Simulation summary

Q: What does DD-PBE0 on HSE06 geometries give for a complex of a Fe-for-Ga substitution and a N self-interstitial (Fe<sub>Ga</sub>–N<sub>i</sub>) in hexagonal gallium mononitride (charge +1, spin 5/2, about C1 symmetry, nucleus: Ga with 4 N at 1.89 to 1.91 Å, 3.63 Å from the atom with the most spin) (remark: a state with opposed spins is lower; not HSE06's ground state)?
A: The quadrupole coupling eQVzz/h of ⁶⁹Ga is 46.1 MHz and the net spin on the atom (in its Voronoi cell) is -0.010 electrons.